Calculated properties

Calculations on Co6Al3Ga5 (Pm) with MACE-MPA-0 (machine-learned potential) yield an energy of mixing from Co3Ga4 and Co3Al4 in the R-3m structure of 0.462 meV/atom.